formula & symmetry & method & electron occupation of the 2p subshell per carbon atom & E_F-referenced center of mass of the occupied C 2p partial DOS [eV] & electron occupation of the 1s subshell per hydrogen atom & E_F-referenced center of mass of the occupied H 1s partial DOS [eV] & electron occupation of the 2p subshell per nitrogen atom & E_F-referenced center of mass of the occupied N 2p partial DOS [eV] \\
\hline
C28H14I2N4S12 & P-1 & r²SCAN+rVV10 & 2.5 & -6.22 & 0.6 & -6.97 & 3.5 & -4.89 \\